monoclinic ordered Si0.25Ge0.75N (Pm) was studied in LDA (remark: doubtful: it includes the strain energy of another functional's geometry), where its mixing enthalpy with respect to Pnnm SiN and Pnnm GeN equals 2.447 meV atom⁻¹.